Computed values

DD-PBE0 on HSE06 geometries gives a complex of a Si vacancy defect and a vanadium atom occupying a Si lattice site in 4H-SiC in P63mc (4H polytype, charge -2, spin 1/2, on the hexagonal site of Si and the quasi-cubic site of Si, about C1 symmetry, nucleus: Si with 4 C at 1.83 to 1.91 Å, 1.83 Å from the atom with the most spin, the lower in isotropic coupling's size of 2 such) (remark: the ground state is unsure) a Voronoi atomic spin population ρ of 0.006 electrons.